We ran r2SCAN on HSE06 geometries on a Rh(Hf) center in ordered Hf0.5Zr0.5O2 [Pc] (polar orthorhombic phase, Hf and Zr in alternate (001) planes, charge 0, spin 1/2, about C1 symmetry, nucleus: O with 1 Rh at 1.94 Å and 2 Zr at 2.06 to 2.21 Å, 1.94 Å from the atom with the most spin) (remark: in a test radical the isotropic part was over 25% off the all-electron value) and found that its isotropic ¹⁷O hyperfine constant A_iso is -17.8 MHz and its ¹⁷O anisotropic hfi parameter (A∥ − a)/2 is -14.2 MHz.

When zincblende Zn0.67Mg0.33O with 4.17% Zr and 4.17% charge-compensating vacancies on the cation sublattice (stress-free, one quasi-random Zn28Mg16Zr2O48 cell) is calculated with r²SCAN (remark: not checked against measurements), the unit-cell parameter a is 4.556 angstrom.

We ran r²SCAN on an O atom (bonded to 1 In and 2 Ga; to 2 In and 2 Ga without the defect; 3.29 Å from the defect) at an O vacancy holding one H (charge -1; as H on metal; the missing O was bonded to 3 In and 1 Zn; nearest metals In at 1.9 Å, Zn at 2.2 Å, In at 2.3 Å, In at 2.5 Å and Ga at 3.2 Å) in amorphous mixed oxide of indium, gallium and zinc in the atomic proportions 4:1:1 (remark: such values missed their lab check; a learned potential made the glass; it may ionize in a larger cell; metals trap two of the electrons, and in HSE06 such forms are almost never as stable as charge +1) and found that its electric quadrupole coupling constant C_Q of the O-17 nucleus is 5.09 MHz and its quadrupole asymmetry parameter η is 0.85.

When the band of the antisymmetric C-H stretch of CH3 bonded to C (4 modes per cell) at the reacting site after the step O-AlMe(OiPr)* + H2O → O-Al(OH)(OiPr)* + CH4 (earlier: AlMe2(OiPr) monomer binds at O-H and loses Me as CH4) on a-InGaZnO4 surface at a coverage of 6.9 OH/nm² (1.2 nm² cell) is calculated with r2SCAN+rVV10 (remark: such values missed their lab check in r2SCAN+rVV10; one small patch, and a learned potential made the glass; the product may have lower forms), the harmonic vibrational frequency of the band's lowest mode is 3076 1/cm and the harmonic frequency ω of the band's highest-frequency mode is 3110 1/cm.